First-principles data

Ti2NbMo [F-43m, no. 216]
functional: DFT (r2SCAN)
colour CIELAB (L*): 79
colour CIELAB (a*): 1
colour CIELAB (b*): 4
colour CIELAB (C*): 4

Ni2RuInC [P4/mmm, no. 123]
functional: DFT (r2SCAN)
colour CIELAB (L*): 73
colour CIELAB (a*): 0.00
colour CIELAB (b*): 7
colour CIELAB (C*): 7

LaRh6SiSb3 [P-6m2, no. 187]
functional: DFT (r2SCAN)
colour CIELAB (L*): 78
colour CIELAB (a*): -3
colour CIELAB (b*): 1
colour CIELAB (C*): 4

SrNiPt2Ga4 [R-3m, no. 166]
functional: DFT (r2SCAN)
colour CIELAB (L*): 78
colour CIELAB (a*): 2
colour CIELAB (b*): 8
colour CIELAB (C*): 8

Ru2MoGe [P4/mmm]
functional: DFT (r2SCAN)
colour CIELAB (L*): 81
colour CIELAB (a*): 2
colour CIELAB (b*): 3
colour CIELAB (C*): 3

HfFeCoSi2 [I-4m2, no. 119]
functional: DFT (r2SCAN)
colour CIELAB (L*): 72
colour CIELAB (a*): 4
colour CIELAB (b*): 3
colour CIELAB (C*): 4

Pt2Al3 [P-3m1, no. 164]
functional: DFT (r2SCAN)
colour CIELAB (L*): 70
colour CIELAB (a*): -3
colour CIELAB (b*): -6
colour CIELAB (C*): 6

LuCuAs2 [P4/nmm, no. 129]
functional: DFT (r2SCAN)
colour CIELAB (L*): 73
colour CIELAB (a*): 3
colour CIELAB (b*): 9
colour CIELAB (C*): 10

Y2Ni4RhGe3 [P-4m2]
functional: DFT (r2SCAN)
colour CIELAB (L*): 79
colour CIELAB (a*): 1
colour CIELAB (b*): 7
colour CIELAB (C*): 7

Ti4AgSi4 [C2/m]
functional: DFT (r2SCAN)
colour CIELAB (L*): 75
colour CIELAB (a*): 1
colour CIELAB (b*): 6
colour CIELAB (C*): 6

SrLaC4 [C2/m]
functional: DFT (r2SCAN)
colour CIELAB (L*): 37
colour CIELAB (a*): 46
colour CIELAB (b*): 8
colour CIELAB (C*): 47

Mn2Fe [Cmcm]
functional: DFT (r2SCAN)
colour CIELAB (L*): 78
colour CIELAB (a*): 3
colour CIELAB (b*): 3
colour CIELAB (C*): 4

PtGa [Pnma, no. 62]
functional: DFT (r2SCAN)
colour CIELAB (L*): 77
colour CIELAB (a*): 1
colour CIELAB (b*): 0.00
colour CIELAB (C*): 1

MnNiRuGe [F-43m, no. 216]
functional: DFT (r2SCAN)
colour CIELAB (L*): 76
colour CIELAB (a*): 0.00
colour CIELAB (b*): 2
colour CIELAB (C*): 2

Sc5Rh6Zn [Immm]
functional: DFT (r2SCAN)
colour CIELAB (L*): 74
colour CIELAB (a*): 5
colour CIELAB (b*): 14
colour CIELAB (C*): 15

Y8PTe3Se3 [R-3m, no. 166]
functional: r2SCAN+rVV10
colour CIELAB (L*): 70
colour CIELAB (a*): 1
colour CIELAB (b*): 19
colour CIELAB (C*): 19

RhAu5Zn6 [Immm, no. 71]
functional: DFT (r2SCAN)
colour CIELAB (L*): 83
colour CIELAB (a*): 6
colour CIELAB (b*): 5
colour CIELAB (C*): 8

ZrTaCr4 [F-43m, no. 216]
functional: DFT (r2SCAN)
colour CIELAB (L*): 85
colour CIELAB (a*): -3
colour CIELAB (b*): 3
colour CIELAB (C*): 4

Sc4MgAu5 [P4/mmm]
functional: DFT (r2SCAN)
colour CIELAB (L*): 74
colour CIELAB (a*): 8
colour CIELAB (b*): 15
colour CIELAB (C*): 17

BiPtSe [P213, no. 198]
functional: DFT (r2SCAN)
colour CIELAB (L*): 76
colour CIELAB (a*): -1
colour CIELAB (b*): 2
colour CIELAB (C*): 2

BaCaPtSi3 [Fmmm, no. 69]
functional: DFT (r2SCAN)
colour CIELAB (L*): 67
colour CIELAB (a*): 3
colour CIELAB (b*): 0.00
colour CIELAB (C*): 3

Ca3Ir4Si4 [Immm, no. 71]
functional: DFT (r2SCAN)
colour CIELAB (L*): 79
colour CIELAB (a*): -4
colour CIELAB (b*): 5
colour CIELAB (C*): 6

Ba2ZrVS6 [Fm-3m]
functional: DFT (r2SCAN)
colour CIELAB (L*): 62
colour CIELAB (a*): -1
colour CIELAB (b*): -3
colour CIELAB (C*): 3

Ti2MnCo [P4/mmm, no. 123]
functional: DFT (r2SCAN)
colour CIELAB (L*): 82
colour CIELAB (a*): 0.00
colour CIELAB (b*): 0.00
colour CIELAB (C*): 0.00